Simulation summary

[PBEsol on HSE06 geometries] MgO, iron-on-magnesium substitution (FeMg), charge state +2, S = 2, approximate D4h symmetry: N↑ − N↓ summed over all Fe atoms = 3.21 electrons, N↑ − N↓ summed over all Mg atoms = 0.05 electrons, N↑ − N↓ summed over all O atoms = 0.73 electrons
[r2SCAN on HSE06 geometries] tetragonal GeO2, iron-on-germanium substitution (FeGe), charge 0, S = 1, approximately D2h symmetry: N↑ − N↓ summed over all Fe atoms = 1.76 electrons, N↑ − N↓ summed over all Ge atoms = 0.00 electrons, N↑ − N↓ summed over all O atoms = 0.25 electrons